Simulation summary

When YF3 [Cmcm] is calculated with HSE06, the total magnetic moment per atom is 0.00 μ_B/atom. When Mn₃Rh₄As [#229] is calculated with r2SCAN+rVV10, the total magnetic moment per atom is 1.75 μ_B/atom. We ran r2SCAN on Tl₃TaS₄ [#155] and found that its total magnetic moment per atom is 0.00 μ_B/atom. When RbCoFe₃O₇ [#143] is calculated with r2SCAN+U, the total magnetic moment per atom is 0.00 μ_B/atom. When BaBiAuO₂ [#11] is calculated with r2SCAN+rVV10, the total magnetic moment per atom is 0.00 μ_B/atom. We ran r2SCAN+rVV10 on Lu₂YN₂I₃ [#12] and found that its total magnetic moment per atom is 0.00 μ_B/atom. We ran PBEsol on LuMn₆Ge₄Si₂ [#191] and found that its total magnetic moment per atom is 0.79 μ_B/atom. We ran r2SCAN+rVV10 on CsFeSe₂ [#12] and found that its total magnetic moment per atom is 0.00 μ_B/atom. When Hf₂Hg [#139] is calculated with r2SCAN, the total magnetic moment per atom is 0.00 μ_B/atom. We ran HSE06 on CaSc2F8 [C222] and found that its total magnetic moment per atom is 0.00 μ_B/atom. We ran r2SCAN on Sr₄PbCeO₈ [#10] and found that its total magnetic moment per atom is 0.00 μ_B/atom. When InIr2Te4 [C2/m] is calculated with r2SCAN+rVV10, the total magnetic moment per atom is 0.00 μ_B/atom. When Rb₂CuCl₄·2H₂O [#136] is calculated with r2SCAN+rVV10 (remark: the magnetic order is undecided), the total magnetic moment per atom is 0.08 μ_B/atom. When CdFeTeO₆ [#149] is calculated with r2SCAN+U, the total magnetic moment per atom is 0.00 μ_B/atom. We ran r2SCAN on Fe₂Co₄ZnAs [#123] and found that its total magnetic moment per atom is 1.38 μ_B/atom. When Tl₂ZrF₆ [#164] is calculated with r2SCAN, the total magnetic moment per atom is 0.00 μ_B/atom. We ran r2SCAN on Na2Pb2O3 [I213] and found that its total magnetic moment per atom is 0.00 μ_B/atom. When LiSr₂NiO₄ [#139] is calculated with r2SCAN+U, the total magnetic moment per atom is 0.00 μ_B/atom. When Bi₂Te₃ [#70] is calculated with PBE, the total magnetic moment per atom is 0.00 μ_B/atom. When Zr₂AgH₂ [#139] is calculated with r2SCAN+D3, the total magnetic moment per atom is 0.00 μ_B/atom. When MgCo₄F₁₀ [#5] is calculated with r2SCAN+U, the total magnetic moment per atom is 0.40 μ_B/atom. When ZrFeCo [#74] is calculated with r2SCAN, the total magnetic moment per atom is 0.93 μ_B/atom. We ran PBE on Mn2Au [P6222] and found that its total magnetic moment per atom is 0.00 μ_B/atom. When Hf₈B₃Te₆ [#166] is calculated with r2SCAN+rVV10 (remark: the magnetic order is undecided), the total magnetic moment per atom is 0.10 μ_B/atom.